compound  symmetry  theory  remark  net moment [μB per atom]  observed
SmCo₂Si₂  I4/mmm  r2SCAN meta-GGA  4f moments left out  0.00  -
LiAl₃  P6₃/mmc  r2SCAN meta-GGA  -  0.00  -
SrLaCuZnSi₂  P3m1  r2SCAN meta-GGA  -  0.00  -
KNd₂Co₂Si₂  I4/mmm  r²SCAN+rVV10  4f moments left out; the magnetic order is undecided  0.16  -
In₄Se₃  R-3m  r²SCAN+rVV10  -  0.00  -
InGaO₃  Pnma  DFT-LDA  -  0.00  -
NiAs-type MgTe  -  r2SCAN meta-GGA  -  0.00  -
Ag3SiO4  P4/nmm  r2SCAN meta-GGA  -  0.10  -
Pt₃Rh₄Se₁₃  P3  r²SCAN+rVV10  -  0.00  -
K2MgTe2  Ibam  r2SCAN meta-GGA  -  0.00  -
LiZn₄AuSi₄F₃₀  P1  r²SCAN+rVV10  -  0.00  -
Ti15S16  Cm  DFT (PBEsol)  -  0.00  -
Ti3PtC2  P63/mmc  r2SCAN meta-GGA  -  0.00  -
CoNi3  R-3m  r2SCAN meta-GGA  -  1.02  Co0.25Ni0.75 (alloy, Fm-3m): saturation moment per atom 0.89 μB
SrMgTe2  R-3m  r2SCAN meta-GGA  -  0.00  -
MgO  P3m1  r2SCAN meta-GGA  -  0.00  -
W₂As₄S₇  R3  r²SCAN+rVV10  -  0.00  -
K2Zn2ZrS5  C2/m  r2SCAN meta-GGA  -  0.00  -
Rb₄V₂O₇  C2/m  r2SCAN meta-GGA  -  0.00  -
Ca₃V₂O₈  Fddd  r2SCAN meta-GGA  -  0.00  -
GdSi₆₂N  R3m  r2SCAN meta-GGA  the magnetic order is undecided  0.11  -
Ho₂Co₂Al  Immm  r2SCAN meta-GGA  4f moments left out  0.00  -
Zr₄Ti₂TaMoSe₁₆  C2/m  r²SCAN+rVV10  the magnetic order is undecided  0.12  -
Sc₂Hf₂N₃F₂  R-3m  r2SCAN meta-GGA  -  0.00  -
Li9CuIn4F24  R-3  HSE06+D3  -  0.00  -
Y₄Bi₄Sn₆RuWO₂₈  P1  r²SCANh  -  0.00  -
MoSi₇Se₈S₇Cl  P1  optB88-vdW  the magnetic order is undecided  0.12  -
MnP-type PdGe  -  r2SCAN meta-GGA  -  0.00  -
CsAg₂PaTe₂S₂  C2/m  r2SCAN meta-GGA  -  0.00  -
TiW₇  P4/mmm  r2SCAN meta-GGA  -  0.00  -
SmCo₂B₂  I4/mmm  r2SCAN meta-GGA  4f moments left out  0.00  -
Ho₂ScRu₂Si₃  Cmcm  DFT (PBEsol)  4f moments left out  0.00  -